First-principles data

Q: What does HSE06 on r²SCAN geometries give for a Zn atom (bonded to 4 O; 3.34 Å from the defect) at interstitial H (charge -1; as H on metal; nearest metals Zn at 1.6 Å, Ga at 2.4 Å, Ga at 2.6 Å, Zn at 3.3 Å and Zn at 3.4 Å) in amorphous InGaZnO4 generated with a cooling rate of 270 K/ps (remark: such values missed their lab check; a learned potential made the glass; usually not the lowest form at this charge; includes a lasting rearrangement of the glass)?
A: The C_Q(⁶⁷Zn) is 29.3 MHz.